non-crystalline GeSe, reaction Ge-Ge + HCl → Ge-Cl + H-Ge of one molecule with one Ge-Ge bond, at one 2.5 Å bond picked as typical, with the attacked Ge bonded to 3 Se and 1 Ge, and the leaving Ge to 4 Ge at angles of 82°, 107° and 112° to the bond, with the molecule beside it, before it reacts; r2SCAN+rVV10 (remark: a learned potential made the glass); Bader effective charge of the Ge being attacked: 0.75 e; partial charge (Bader) on the leaving Ge: 0.08 e; Bader charge of the chlorine from the molecule: -0.42 e; atoms-in-molecules (AIM) net charge of the transferred hydrogen: 0.33 e